Crystal	Symmetry	System	Method	Result	observed
BiInSe3	P3	NSP calculation	r2SCAN+rVV10	density 6.50 g/cm³; cohesive energy 3.20 eV/atom	-
CuO6Pt2Sc	Cm	-	r²SCAN	density 8.85 g/cm³; energy above competing phases 28 meV/atom; cohesive energy 5.10 eV/atom; states at Fermi level 0.14 per eV per atom	-
CrF3 (chromium(III) fluoride)	R-3c	-	r2SCAN+U	density 3.52 g/cm³; energy above competing phases 136 meV/atom	CrF3 (rhombohedral, R-3c): density = 3.8 g/cm³
orthorhombic rhenium dioxide	-	-	r2SCAN+rVV10	density 11.68 g/cm³; energy above competing phases -112 meV/atom; cohesive energy 6.17 eV/atom	density = 11.4 g/cm³ (orthorhombic, high-temperature form)
CoZn2Sn	P42/mnm	-	PBEsol	density 7.68 g/cm³; energy above competing phases 97 meV/atom; states at Fermi level 0.33 per eV per atom	-
Rb5ZnGeBr3	P-62m	-	r²SCAN	density 2.73 g/cm³; energy above competing phases 191 meV/atom; cohesive energy 2.38 eV/atom	-
S5Sb2Si	P-1	-	r2SCAN+rVV10	density 3.14 g/cm³; energy above competing phases 53 meV/atom; cohesive energy 3.65 eV/atom	-
MgSc2Se6Zr	C2	NSP calculation	r2SCAN+rVV10	density 4.72 g/cm³; cohesive energy 4.94 eV/atom	-
Ga5Ge2	Aea2	-	r²SCAN	density 4.93 g/cm³; energy above competing phases 15 meV/atom; cohesive energy 3.12 eV/atom	-
MnO2Ru3Zr8	R-3m	-	r²SCAN	density 7.85 g/cm³; energy above competing phases 53 meV/atom; cohesive energy 6.37 eV/atom; states at Fermi level 0.52 per eV per atom	-
CaF2FeNaO2	P4/nmm	-	r2SCAN+U	density 3.54 g/cm³; energy above competing phases 115 meV/atom	-
Bi2CrS4	Pm	-	r2SCAN+rVV10	density 6.42 g/cm³; energy above competing phases 88 meV/atom; cohesive energy 3.59 eV/atom; states at Fermi level 0.14 per eV per atom	-